{"formula": "WCrB", "sg": "#62", "case": "(100)-oriented surface, 8.8 Å thick layer", "xc": "r2SCAN meta-GGA", "work function φ [eV]": 4.9}
{"formula": "BaLaS₂F", "sg": "#129", "xc": "PET-MAD-S 1.6 (machine-learned potential)", "heat of formation [eV atom⁻¹]": -3.0}
{"formula": "Sr4Zn3Ga", "sg": "Pmm2", "case": "neutral Ga interstitial, 32-atom cell, from the pure elements", "xc": "MACE-MPA-0 (machine-learned potential)", "remark": "doubtful: it relaxed to a cell whose proportions differ from the given one's by over 8%", "E_f [eV]": 0.3}
{"formula": "Sc₅RhPd₄", "sg": "#123", "xc": "SevenNet-0 (machine-learned potential)", "heat of formation [eV atom⁻¹]": -0.9}
{"formula": "NbB₃", "sg": "#15", "xc": "HSE06 hybrid DFT", "heat of formation [eV atom⁻¹]": -0.6}
{"formula": "PtSn₂Nb₂S₁₀", "sg": "#8", "case": "2D slab, 1-layer slab", "xc": "DFT-LDA", "remark": "doubtful: the gap is so narrow that the bands may be crossed or inverted", "calculated Eg (direct) [eV]": 0.222}
{"formula": "KNa₂Pb₂Cl₈", "sg": "#2", "xc": "PBEsol+D3", "density of states within about 0.4 eV of the Fermi energy [states/eV per atom]": 0.323}
{"formula": "Ir₂ZnGa", "sg": "#123", "case": "neutral oxygen in an interstitial position (Oᵢ), 32-site supercell, all Δμ = 0 relative to the elemental phases", "xc": "DFT (PBEsol)", "E_f [eV]": 1.7}